First-principles data

F7Fe2K2Na (Ccce); DFT-r2SCAN; max. atomic spin moment ms: 3.670 Bohr magnetons